Calculated properties

With DFT-r2SCAN, we obtain for Cl_O (next to 2 Al, 1 Fe and 1 Mg) in MgFeAlO₄ (space group Imma, orthorhombic) (1 of 16 replaced) a calculated energy gap between occupied and unoccupied states of 0.000 eV. With TASK, we obtain for the (001) surface of VW₂Si₆ (space group C222, orthorhombic) (19.3 Å thick layer) an E_vac − E_F of 3.91 eV. Calculations on Nb₄B₇C (space group P-6m2, hexagonal) with PET-OMAD-S (machine-learned potential) yield a Voigt–Reuss–Hill shear modulus of 183.2 GPa, an aggregate Young's modulus Y (VRH) of 444.1 GPa, a highest zone-center phonon frequency of the computed cell of 895.6 1/cm, a ν_H of 0.212, a longitudinal acoustic velocity (polycrystalline average) of 8.675 km s⁻¹ and a transverse elastic wave velocity in the polycrystal of 5.242 km s⁻¹. Calculations on the (110) surface of RhSn2 (space group Fm-3m) (11.2 Å film) with r2SCAN+SOC (remark: doubtful) yield a DOS within ~0.2 eV of E_F of 0.478 states/eV per atom. Calculations on Zr₄CuAs (space group P4/mcc, tetragonal) with N12 (remark: doubtful: it includes the strain energy of another functional's geometry) yield a formation energy from the elements of -0.53 eV per atom. With DFT (LDA), we obtain for Sc₃As₂Te (space group C2/m, monoclinic) a V/N of 20.8 Å³ per atom. Calculations on a neutral N vacancy in Ga2NAs (space group R3m) (28-atom cell, from the pure elements) with DFT-r2SCAN yield an energy of formation of 0.50 eV. With DFT-HSE06, we obtain for a 2D sheet of AgCoCl₃ a valence band maximum below the vacuum level of 7.38 eV.